DFT results

r2SCAN+rVV10 gives Pb on Mo's site in 2H-MoSe2 in P63/mmc a distance from the Pb atom to its nearest neighbour, Se (charge -2) of 2.70 Å and a displacement of the Pb atom from the lattice site (charge -2) of 0.20 Å.